DFT results

| crystal | space group | case | functional | remark | typical distance from Pt to the nearest Pt [Å] | typical distance from Pt to the nearest Si [Å] | typical distance from Si to the nearest Si [Å] |
|---|---|---|---|---|---|---|---|
| PtSi | Pnma | random distribution of platinum vacancies, Pt-site fraction 12%, overall site fraction 6.0/100 | GGA-PBEsol | the perfect host distorts too | 2.83 | 2.40 | 2.79 |